Simulation summary

1. neutral loss of CO on electron ionization of gaseous CoF(CO)2 (products: CoF(CO)⁺ + CO + 2 e⁻): ωB97M-V//ωB97X-D3(BJ) (remark: not checked against measurements) thermodynamic threshold energy at 0 K 9.45 eV
2. gaseous Ge(OMe)2⁺, doublet, rearranged, cation of: dimethoxogermanium: ωB97X-D3(BJ) zero-point vibrational energy (ZPVE) 2.230 eV
3. gas-phase reaction TiI4 + H2 → TiHI3 + HI: transition-state theory on CCSD(T)//PBE0-D3(BJ) (remark: not checked against measurements) lg(k′/s⁻¹) at 200 °C and 100 Pa coreactant partial pressure, pseudo-first-order -13.9, lg(k′/s⁻¹) at 300 °C and 100 Pa coreactant partial pressure, pseudo-first-order -10.6, lg(k′/s⁻¹) at 400 °C and 100 Pa coreactant partial pressure, pseudo-first-order -8.3
4. Si(100)-(2×1) with one F on each dimer atom and adsorbed OH, coverage 0.85 per nm², intact: r2SCAN+rVV10 (remark: at best metastable, as a reacted form is lower in r2SCAN+rVV10; a bond of the surface opens) surface preparation energy (distortion to the adsorption geometry) 2.88 eV, adsorbate strain energy (distortion/interaction analysis) 0.01 eV, interaction energy between the deformed adsorbate and the deformed surface -5.96 eV, nonlocal vdW term of the adsorption energy -0.12 eV, ΔZPE of adsorption 0.14 eV, maximum harmonic frequency of the adsorbate 3818 cm-1
5. elementary step CHNH2* → CNH2* + H* on β-Mo2N(001) (Mo/N termination): harmonic transition-state theory on RPBE//rev-vdW-DF2 lg(k_fwd/s⁻¹) at 200 °C 11.6, lg(k_fwd/s⁻¹) at 300 °C 11.9, lg(k_fwd/s⁻¹) at 400 °C 12.1, log10 of the reverse rate constant in s⁻¹ at 300 °C, per site at unit coverages 6.3
6. the gas-phase reaction GeH3(NMe2) → GeH2 + HNMe2: transition-state theory on CCSD(T)//PBE0-D3(BJ) (remark: not checked against measurements) common logarithm of the unimolecular rate coefficient in the high-pressure limit (s⁻¹), 200 °C -10.8, common logarithm of the unimolecular rate coefficient in the high-pressure limit (s⁻¹), 300 °C -6.6, common logarithm of the unimolecular rate coefficient in the high-pressure limit (s⁻¹), 400 °C -3.6
7. sphalerite-structure GaN:In (50 at.% of cations), stress-free, one quasi-random Ga24In24N48 cell: r2SCAN+rVV10 (remark: not checked against measurements) energy above the wurtzite phase 14.5 meV per formula unit
8. a free-standing (001) film of 6 cation layers cut from antipolar orthorhombic (Pbca) HfO2, indexed on a 10.0 × 5.2 × 5.0 Å cell, at +1.5% biaxial strain, bare: one-shot HSE06 on r2SCAN+rVV10 orbitals and geometries (remark: this method missed its lab check; the k-mesh can miss a band edge) mean bulk-based ionization potential (IP) of the top and bottom surfaces 8.18 eV
9. layered hexagonal (held flat) AlN with Y on 16.7% of the cation sites, clamped to the wurtzite phase's (0001) plane at -1% biaxial strain, one quasi-random Al40Y8N48 cell: DFT-PBEsol (remark: not checked against measurements) a 3.198 Å, c-axis lattice constant 4.704 Å
10. amorphous In-Ga-O with In:Ga = 1:1, O atom (neighbours Ga at 1.86 Å (which has 5 O), In at 2.05 Å (5 O), In at 2.24 Å (6 O)), defect-free, quenched sample 3, 1 eV broadening, energy scale calibrated to ZnO's measured peak: LAK with a full core hole on r2SCAN geometries (remark: such values missed their lab check; a learned potential made the glass) O K-edge absorption onset at a cross section of 0.25 Mb 531.24 eV, center of mass of the O K-edge XAS spectrum between 528 and 548 eV 538.83 eV, 1st peak energy in O K-XANES (of 4 peaks) 532.4 eV, energy of the 2nd of 4 maxima in the oxygen K-edge X-ray absorption spectrum 534.1 eV, position of the 3rd of 4 oxygen K-edge X-ray absorption peaks 539.9 eV, position of the 4th of 4 absorption peaks at the O K edge 546.4 eV
11. Pd (Fm-3m), in shear on (111) along [1-10], other stresses relaxed: DFT-r2SCAN (remark: a lower, probably false magnetic state was set aside) relative volume change at 1.4% shear strain 0.0 %, relative volume change at 3.5% shear strain 0.0 %, relative volume change at 7% shear strain 0.1 %, relative volume change at 7.9% shear strain 0.2 %, relative volume change at 8.8% shear strain 0.2 %, relative volume change at 10.5% shear strain 0.3 %
12. a-Ga2O3, O vacancy (charge +1; the missing O was bonded to 3 Ga; nearest metals Ga at 1.7 Å, Ga at 2.0 Å, Ga at 2.3 Å, Ga at 3.1 Å and Ga at 3.2 Å): DFT-HSE06 (remark: not checked against measurements; a learned potential made the glass) energy of charge state q minus the mean energy of states q−1 and q+1 (q is never stable when positive) 1.03 eV
13. Si-doped GaAs (F-43m, 6.25% of As sites substituted, 1.4×10²¹ cm⁻³), periodic array of neutral dopants, at the undoped r2SCAN lattice, no spin-orbit coupling: HSE06 on r2SCAN geometries (remark: this method missed its lab check) optical bandgap increase with EF lowered rigidly in the undoped host bands to give the same hole count 0.652 eV, m_opt (pristine host, rigid-band model, equal hole density) 0.428 mₑ, unscreened free-carrier plasma energy from rigid emptying of the undoped host's valence bands to the same hole concentration 2.10 eV
14. Ta2O5 (amorphous), reaction Ta-O + H2O → Ta-OH + H-O of one molecule with one Ta-O bond, at one 2.07 Å bond picked as typical, with the attacked Ta bonded to 6 O, and the leaving O to 3 Ta at angles of 106° and 106° to the bond: r2SCAN+rVV10 (remark: not checked against measurements; a learned potential made the glass; other bonds change too; the search is unsure in glasses with a metal) energy of the pre-reaction complex relative to the gas-phase molecule and the bare glass 0.10 eV
15. gas-phase reaction SiH2(CH3)2 → C2H6 + SiH2: RPBE//PBE0-D3(BJ) (remark: not checked against measurements) reaction enthalpy at 298 K 251.3 kJ mol⁻¹
16. amorphous InGaZnO4, Ga atom (bonded to 4 O; to 5 O without the defect; 2.49 Å from the defect) at an O vacancy holding two H (charge 0; as two H on metals; the missing O was bonded to 2 Ga and 1 Zn; nearest metals Ga at 1.9 Å, Zn at 2.1 Å, Ga at 2.5 Å, Ga at 3.1 Å and Zn at 3.4 Å): LAK on r2SCAN geometries (remark: such values missed their lab check; a learned potential made the glass) ⁷¹Ga quadrupolar coupling constant C_Q 9.8 MHz
17. the gas-phase ligand exchange MoHCp(CO)3 + AlH3 → MoH2(CO)3 + AlH2Cp: ωB97X-D3(BJ) TS entropy at 298 K and 1 bar relative to separated reactants (singlet pathway, step 1 of 2) -151.8 J/(mol K), ΔZPE‡ relative to separated reactants (singlet path, step 1 of 2) 6.5 kJ mol⁻¹
18. (110)-oriented TiO2/HfO2 superlattice in the rutile structure, 2 and 2 cation planes in turn, stress-free, space group P-1: r2SCAN+rVV10 (remark: not checked against measurements) VBM O fraction 0.99, fractional contribution of titanium to the conduction band edge 0.91, fractional contribution of oxygen to the conduction band edge 0.07
19. Pd-for-S substitution in a freestanding 2H-phase MoS2 monolayer: r2SCAN+rVV10+SOC (remark: such values missed their lab check) (0/-) defect level above the top of the valence band 1.86 eV, (0/-) defect level below the bottom of the conduction band -0.13 eV, Fermi-level position of the 0/-1 charge-state transition, with the vacuum level as zero -4.26 eV
20. gaseous Hf(EtCp)(NMe2)3, name: tris(dimethylamido)(ethylcyclopentadienyl)hafnium: ωB97M-V//ωB97X-D3(BJ) (remark: not checked against measurements) vertical IE 7.12 eV, adiabatic ionization energy (AIE) 6.68 eV
21. a free-standing (100) film of 10 cation layers cut from rutile (P42/mnm) GeO2, bare: r2SCAN+rVV10 (remark: not checked against measurements) surface energy per unit area (mean of both faces) 1.48 J/m2, energy difference ΔE relative to the bulk tetragonal rutile (P42/mnm) phase 233.3 meV per cation, magnitude of the vacuum-level step across the film 0.00 eV
22. HF-assisted hydrolysis of the Si–N bond in the silicon nitride cluster model Si(OH)3-NH2 in aqueous solution, 3 further explicit waters, etchant at 1 mol/L, associative path: ωB97M-V/SMD//B3LYP-D4 (remark: this method missed its lab check) G(reactant complex) − G(separated reactants) at 25 °C 3.3 kJ mol⁻¹, ΔG_TS1 relative to the sum of the isolated reactants (Si–O bond making, T = 25 °C) 13.5 kJ mol⁻¹, ΔG of the adduct intermediate with respect to the separate reactants at 25 °C -3.0 kJ mol⁻¹, relative Gibbs energy of TS2 (Si-N cleavage and H transfer, 25 °C, separated reactants = 0) 7.5 kJ mol⁻¹, relative free energy of the product complex (PC) at 25 °C, with the sum of the isolated reactants set to zero -59.5 kJ mol⁻¹
23. cubic AsB (F-43m), migration of the O interstitial, path: the lowest for long-range travel, charge 0: DFT-HSE06 (remark: not checked against measurements) migration energy 2.44 eV, migration volume ΔVm = ∂Em/∂P -2.1 Å³, minimum ∂Em/∂ε_biax over orientations, (001) plane, tensile strain positive -83 meV/%, maximum ∂Em/∂ε_biax over orientations, (001) plane, tensile strain positive 255 meV/%, (∂Em/∂ε)_min over orientations, uniaxial stress along [110], tension positive -41 meV/%, max. dE_m/dε over orientations (uniaxial stress ∥ [110], tensile ε > 0) 214 meV/%
24. Pb single atom on pristine InSe monolayer, free-standing: RPBE on r2SCAN+rVV10 geometries (remark: the same calculation in r2SCAN+rVV10 missed its lab check) Eb at the lowest-energy site, relative to the free atom (positive = bound) 0.85 eV, ETS (through-sheet penetration, free atom = 0) 1.39 eV
25. gas-phase reaction Rh(MeCp)(chd) → Rh(cyclo[CH2CHCHCHCHCH]) + MeCpH, MeCpH: 1-methylcyclopentadiene, chd: 1,3-cyclohexadiene: RPBE//PBE0-D3(BJ) (remark: not checked against measurements; a ground state's spin is unsure) reaction enthalpy at 298 K 269.5 kJ mol⁻¹
26. an adlayer of NO on Si-terminated PtSi(011) (axes b < a < c), 1.58 nm² cell: rev-vdW-DF2 (remark: the surface itself rearranges) work function of the adsorbate-covered surface at 5.7 per nm² 6.40 eV, mean atoms-in-molecules (Bader) net charge per adsorbate at 5.7 per square nanometre -1.73 e, work function of the adsorbate-covered surface at 6.3 per nm² 6.51 eV, mean atoms-in-molecules (Bader) net charge per adsorbate at 6.3 per square nanometre -1.66 e
27. pristine anatase TiO2(101), ordered monolayer of the thiol C11H22S (R-SH → RS* + H*, R = undec-10-enyl, H* on a surface anion), 2.58 molecules per nm², 1 per cell: BEEF-vdW on rev-vdW-DF2 geometries (remark: this kind of calculation missed its lab check; such changes were mostly too negative; protons moved, so the layer isn't quite the equation's product) Φ_coated − Φ_uncoated (step in E_vac at zero band bending) -1.14 eV
28. Si-substituted Hf0.5Zr0.5O2 (monoclinic, P21/c) with a Si cation fraction of 18.8%, stress-free, one quasi-random Hf13Zr13Si6O64 cell: DFT-HSE06 ⟨ε^S⟩, static relative permittivity 17.8, lowest principal static dielectric constant at constant strain 15.9, ε2^S (static, ε1^S ≤ ε2^S ≤ ε3^S, principal values) 17.9, largest principal static εr at constant strain 19.7
29. 4H-SiC(0001), with one H on each top Si atom, after adsorbing 1.0 O per nm², 0.98 nm² cell: HSE06//r2SCAN+rVV10 (remark: on the hexagonally stacked one of this polytype's two terraces; r2SCAN+rVV10 missed its lab check on level shifts) Ev of the slab's upper half relative to E_vac -6.67 eV, lowest empty level of the top half of the slab, measured from vacuum -3.00 eV
30. the fcc Cu(111) / one sheet of h-BN / fcc Cu(111) junction, listed from the bottom up, strained by up to 0.3%, close-packed rows parallel, the two leads twinned, taking the sheet's zigzag rows: r2SCAN+rVV10 (remark: an idealized interface) interlayer spacing (between the lower Cu and the h-BN) 3.01 Å, shortest Cu-B distance (between the lower Cu and the h-BN) 3.34 Å, shortest Cu-N distance (between the lower Cu and the h-BN) 3.01 Å
31. SiO2/Si0.75Ge0.25(110) strained to Si, Si dangling bond (backed by three Si, a centre of the Pb family) near the interface, 0.9 Å into the Si0.75Ge0.25 from interface 1, total charge 0, reaction: Si• + HF → Si-F + H: RPBE (remark: one path at one site in one model; the released atom ends up bonded, not free; not checked against measurements) initial-state energy relative to the isolated neutral dangling bond and gas-phase HF 0.40 eV, energy at the top of the minimum-energy path relative to the unreacted neutral dangling bond and isolated HF 1.32 eV, EFS − E(DB⁰) − E(HF, gas) 0.21 eV, ΔE_rxn (separated reactants → separated products) 0.55 eV
32. PdSi (Pnma), slip along [100] on the (010) plane, between atomic planes 1.72 Å apart, axes b < a < c: DFT-r2SCAN modulus of the Burgers vector for this slip 5.583 Å